DFT results

## scandium sulfide Sc4S3 in No. 65
phonons alone in r2SCAN, at 300 K results
electron mean free path λ at 300 K (r2SCAN, with any SOC correction): 5.1 nm
electron-phonon resistivity ρ_e-ph at T = 300 K: 47.82 μΩ-cm

## foordite SnNb2O6
Boltzmann equation in r2SCAN results
relative coherence contribution to the lattice thermal conductivity at 300 K (BTE, r2SCAN): 23.63 %
average phonon linewidth-to-frequency ratio at 300 K from the Boltzmann transport equation with r2SCAN: 4.24 %
isotropic average of the lattice thermal conductivity tensor at 300 K (Boltzmann transport, r2SCAN meta-GGA): 2.48 W m-1 K-1

## magnesium cadmium selenide MgCd3Se4 in No. 215, (100) surface
r2SCAN+rVV10 results
surface energy γ: 0.60 J m-2

## Mn2InCr3Se8 in R-3m
DFT (PBEsol) results
K_0: 69 GPa

## chalcopyrite CdSiAs2 in I-42d
HSE06 hybrid DFT results
calculated lowest direct bandgap: 1.43 eV
bandgap calculated with spin–orbit coupling (SOC): 1.39 eV
experiment: band gap = 1.55 eV (chalcopyrite, 298 K, direct), band gap = 1.6 eV

## lithium tin selenide Li3Sn4Se8 in No. 12
r2SCAN+rVV10 results
modulus of rigidity (G): 28 GPa
E: 70 GPa

## huntite-type PrAl3(BO3)4
HSE06 hybrid DFT results
remark: 4f levels left out
calculated band gap: 7.06 eV

## potassium chromium oxide KCrO2 in No. 166
r2SCAN+U results
largest site-resolved magnetic moment: 2.49 μB
saturation magnetic polarisation J_s: 0.00 T
lowest energy among non-FM spin configurations, referenced to FM: -2 meV per magnetic atom

## silver cadmium indium sulfide AgCd2InS4 in No. 8, (11-1) surface
r2SCAN+rVV10 results
surface energy γ: 0.51 J m-2

## Zr4BN3 in No. 221
linear response in r2SCAN results
electron-phonon coupling constant λ (r2SCAN): 0.61

## Ag2CdSnSeS3 in Cm
HSE06 hybrid DFT results
calculated band gap: 1.11 eV

## orthorhombic perovskite SrHfO3 in No. 62
HSE06 hybrid DFT results
mean atomic volume: 13.7 Å3/atom

## BaCd2P2 in P-3m1
HSE06 hybrid DFT results
formation energy per atom: -0.71 eV per atom

## barium manganese gallium fluoride BaMnGaF7 in No. 15
r2SCAN+U results
maximum IR mode intensity: 192 km/mol per formula unit
summed intensity of all IR-active modes per unit volume: 17.59 km/mol per Å³
IR intensity ratio I_max/ΣI: 8 %
highest Γ-point phonon frequency without LO–TO splitting: 549 cm⁻¹

## vanadium cobalt germanide VCoGe in No. 62
r2SCAN meta-GGA results
mean atomic volume: 13.0 Å3/atom

## K2SeS2 in No. 36
r2SCAN+rVV10 results
maximum thickness-extensional electromechanical coupling k_t²: 3.8 %
maximum longitudinal piezoelectric strain coefficient: 8.9 pC/N
highest longitudinal piezoelectric stress constant: 0.35 C/m2
highest e31,f of a substrate-clamped film: 0.23 C/m2
maximum longitudinal piezoelectric voltage coefficient: 114.1 mV m/N
largest ratio of the squared effective piezoelectric coefficient e31,f to the absolute permittivity: 0.8 GPa

## barium strontium oxide BaSr2O3 in No. 164
r2SCAN meta-GGA results
theoretical density: 5.40 g/cm^3
decomposition energy (negative if stable): 20 meV per atom
crystal binding energy relative to isolated atoms: 5.24 eV per atom

## Nb-Mo compound Nb3Mo in No. 225, (210) surface
r2SCAN meta-GGA results
electron work function: 3.94 eV

## bismuth titanium niobium oxide BiTiNbO6 in No. 1
r2SCAN meta-GGA results
phonon thermal conductivity κ_ph in the direction where it is highest, from the Boltzmann equation with r2SCAN at 300 K: 3.23 W m-1 K-1

## Ti2V(PO4)3 in No. 167
r2SCAN+U results
theoretical density: 3.23 g/cm^3
decomposition energy (negative if stable): 15 meV per atom

## manganese cobalt boride MnCoB3 in No. 63
r2SCAN meta-GGA results
mean atomic volume: 7.7 Å3/atom

## Zr6CN3 in No. 146
vdW-DF-cx results
theoretical density: 6.92 g/cm^3
decomposition energy (negative if stable): 77 meV per atom
density of states at the Fermi level: 0.64 per eV per atom

## gold indium telluride AuInTe2 in No. 122, (110) surface
r2SCAN meta-GGA results
surface energy γ: 0.21 J m-2

## BaLa2ZnO5 in I4/mcm
r2SCAN meta-GGA results
theoretical density: 6.74 g/cm^3
decomposition energy (negative if stable): -18 meV per atom
crystal binding energy relative to isolated atoms: 5.90 eV per atom